Simulation summary

At the r2SCAN+rVV10 level, polar orthorhombic (Pca21) ZrO2 with Si on 6.25% of the cation sites and Ce on 6.25% of the cation sites (stress-free, one quasi-random Zr28Si2Ce2O64 cell, uniform polarization reversal through the tetragonal structure) (remark: not checked against measurements; the reversed state isn't stable) shows a ΔE‡ to reach the t phase of 4.8 meV per formula unit.